Computed values

r2SCAN meta-GGA gives BaCaFeN2 in C2/m a density of 4.41 g/cm³, an energy above competing phases of 35 meV/atom and a cohesive energy of 4.43 eV/atom.

r2SCAN meta-GGA gives In2Mo6Se7 in R3 a density of 7.06 g/cm³, an energy above competing phases of 54 meV/atom and a cohesive energy of 4.25 eV/atom.

r2SCAN+rVV10 gives ordered Sn0.2Ge0.8Te in R3m a density of 6.20 g/cm³, an energy above competing phases of 28 meV/atom and a cohesive energy of 3.31 eV/atom.

r2SCAN meta-GGA gives Na2TlW2Mo2O12 in P-4m2 a density of 7.11 g/cm³, an energy above competing phases of 65 meV/atom, a cohesive energy of 5.55 eV/atom and a states at Fermi level of 0.19 per eV per atom.

r2SCAN meta-GGA predicts that La2AlI3 in P-3m1 has a density of 4.91 g/cm³, an energy above competing phases of 35 meV/atom, a cohesive energy of 3.91 eV/atom and a states at Fermi level of 0.56 per eV per atom.

r2SCAN meta-GGA gives BiCuSn3Se5 in P3m1 a density of 6.47 g/cm³, an energy above competing phases of 55 meV/atom and a cohesive energy of 3.22 eV/atom.

r2SCAN meta-GGA gives Li2BaY4Te6 in P3m1 a density of 5.46 g/cm³, an energy above competing phases of 41 meV/atom, a cohesive energy of 4.23 eV/atom and a states at Fermi level of 0.30 per eV per atom.

DFT-LDA predicts that U8TiMo2Ru in Pmmm has a density of 18.22 g/cm³, an energy above competing phases of 57 meV/atom and a states at Fermi level of 1.17 per eV per atom.

r2SCAN meta-GGA predicts that LuBeCrO4 in Pnma has a density of 6.64 g/cm³, an energy above competing phases of 114 meV/atom and a cohesive energy of 6.29 eV/atom.

r2SCAN meta-GGA predicts that Nd3NiGa10 in Pmmm has a density of 7.21 g/cm³, an energy above competing phases of -19 meV/atom and a states at Fermi level of 0.24 per eV per atom.

r2SCAN meta-GGA gives NiTe in R-3m a density of 7.57 g/cm³, an energy above competing phases of 61 meV/atom and a states at Fermi level of 0.55 per eV per atom. In experiments on NiTe (NiAs type, P63/mmc), the density is 8.5 g/cm³ (X-ray density, X-ray powder diffraction).

r2SCAN+rVV10 gives ScSiS3 in R-3 a density of 2.66 g/cm³, an energy above competing phases of 41 meV/atom and a cohesive energy of 5.05 eV/atom.

optB88-vdW predicts that CuSbI in R-3m has a density of 5.68 g/cm³ and an energy above competing phases of 84 meV/atom.

r2SCAN meta-GGA gives YNiAlSi in Cmcm a density of 4.91 g/cm³, an energy above competing phases of 18 meV/atom, a cohesive energy of 5.03 eV/atom and a states at Fermi level of 0.52 per eV per atom.

r2SCAN+rVV10 gives InTaCl3 in R-3 a density of 5.25 g/cm³, an energy above competing phases of 55 meV/atom and a cohesive energy of 4.26 eV/atom.

r2SCAN meta-GGA gives Y3Cu2Al7 in R-3m a density of 4.41 g/cm³, an energy above competing phases of -8 meV/atom, a cohesive energy of 4.31 eV/atom and a states at Fermi level of 0.40 per eV per atom.